Computed values

Calculations on Na2BaCu2Mo3O12 in I41/acd with DFT-r2SCAN yield a total magnetic moment per atom of 0.00 μB per atom. With r²SCAN+U ΔSCF, scaled to measurement, we obtain for Li3SrCaPN4 in P21, monoclinic (site: Sr) an est. first 4f-to-5d transition energy of Ce(III) in absorption of 2.43 eV.